First-principles data

1. As2 Ga1 In4 P3 (No. 160): r²SCAN average volume per atom 25.7 Å³ per atom